DFT results

The reaction F(g) → F(surface) on Ru(0001) surface carrying 15.9 adsorbed fluorine atoms per nm², with no termination before adsorption (in-plane supercell area: 0.76 nm2) was studied in rev-vdW-DF2//r²SCAN+rVV10 (remark: r2SCAN+rVV10 missed its lab check), where its mean differential reaction energy over the range from zero to this coverage equals -3.84 eV.

Within RPBE//r²SCAN+rVV10, the reaction OH(surface) + 1/2 F2(g) → F(surface) + 1/2 O2(g) + 1/2 H2(g) on rearranged form of amorphous SiO2 with OH, after replacing 0.7 OH per nm² by F (1.45 nm² cell) (remark: not checked against measurements; one patch of a glass that a learned potential made) is found to have a mean differential reaction energy over the range from zero to this coverage of -0.74 eV.

The reaction O(surface) + 2 HF(g) → 2 F(surface) + H2O(g) on rearranged form of amorphous HfO2 with F, after replacing 3.3 O per nm² by 2 F each (1.20 nm² cell) was studied in HSE06//r²SCAN+rVV10 (remark: not checked against measurements; a rebuilt layer, which a real surface needn't reach; one patch of a glass that a learned potential made; the slab may be too thin), where its mean differential reaction energy over the range from zero to this coverage equals -1.40 eV and its ΔEr averaged over the coverage interval starting at 2.5 nm⁻² and ending at this coverage equals -1.32 eV.

The reaction HF(g) → F(surface) + 1/2 H2(g) on initially bare Ir(111), after adsorbing 7.9 F per nm² (0.76 nm² cell) was studied in rev-vdW-DF2//r²SCAN+rVV10 (remark: r2SCAN+rVV10 missed its lab check), where its mean differential reaction energy over the range from zero to this coverage equals 0.30 eV.

Within RPBE//r²SCAN+rVV10, the reaction 1/2 H2(g) → H(surface) on H/AlN(10-10) with 19.4 H atoms nm⁻² adsorbed on the originally clean surface (in-plane supercell area: 0.93 nm2) (remark: not checked against measurements; a rebuilt layer, which a real surface needn't reach) is found to have a mean differential reaction energy over the range from zero to this coverage of -0.27 eV and a ΔEr averaged over the coverage interval starting at 13.0 nm⁻² and ending at this coverage of 0.56 eV.

Within r²SCAN+rVV10, the reaction H(surface) + HF(g) → F(surface) + H2(g) on Si(110) with one H on every top Si atom after H→F exchange of 2.4 per nm² (in-plane supercell area: 1.25 nm2) (remark: this method missed its lab check on metals) is found to have a mean differential reaction energy over the range from zero to this coverage of -1.02 eV and a ΔEr averaged over the coverage interval starting at 0.8 nm⁻² and ending at this coverage of -1.02 eV.

Within HSE06//r²SCAN+rVV10, the reaction 1/2 Cl2(g) → Cl(surface) on originally adsorbate-free β-Si3N4(10-10) following uptake of 1.5 Cl atoms nm⁻² (in-plane supercell area: 1.32 nm2) (remark: not checked against measurements; a rebuilt layer, which a real surface needn't reach) is found to have a mean differential reaction energy over the range from zero to this coverage of -3.02 eV.

Within r²SCAN+rVV10, the reaction O(surface) + 2 HCl(g) → 2 Cl(surface) + H2O(g) on initially bare wurtzite ZnO(10-10), after replacing 0.7 O per nm² by 2 Cl each (1.34 nm² cell) (remark: not checked against measurements) is found to have a mean differential reaction energy over the range from zero to this coverage of -2.52 eV.

The reaction O(surface) + 2 HF(g) → 2 F(surface) + H2O(g) on fluorinated rutile SnO2(110) surface with 4.7 terminal and 4.7 bridging F atoms per nm², in which 0.8 O atoms per nm² are then each replaced by 2 F (in-plane supercell area: 1.29 nm2) was studied in r²SCAN+rVV10 (remark: not checked against measurements; a rebuilt layer, which a real surface needn't reach; sensitive to the slab's thickness), where its mean differential reaction energy over the range from zero to this coverage equals 0.16 eV.

Within rev-vdW-DF2//r²SCAN+rVV10, the reaction H(g) → H(surface) on W(110) surface carrying 3.5 adsorbed hydrogen atoms per nm², with no termination before adsorption (in-plane supercell area: 0.85 nm2) (remark: r2SCAN+rVV10 missed its lab check) is found to have a mean differential reaction energy over the range from zero to this coverage of -3.17 eV.

Within RPBE//r²SCAN+rVV10, the reaction HCl(g) → Cl(surface) + 1/2 H2(g) on 1L-MoS2 after adsorption of 8.6 Cl/nm² (in-plane supercell area: 1.40 nm2) (remark: not checked against measurements; a rebuilt layer, which a real surface needn't reach) is found to have a mean differential reaction energy over the range from zero to this coverage of 1.27 eV.

The reaction OH(surface) + HCl(g) → Cl(surface) + H2O(g) on reconstructed hydroxylated hexagonal La2O3(0001) (OH-terminated) with 2.5 OH/nm² replaced by Cl (in-plane supercell area: 1.20 nm2) was studied in r²SCAN+rVV10 (remark: not checked against measurements), where its mean differential reaction energy over the range from zero to this coverage equals -1.11 eV and its ΔEr averaged over the coverage interval starting at 0.8 nm⁻² and ending at this coverage equals -0.94 eV.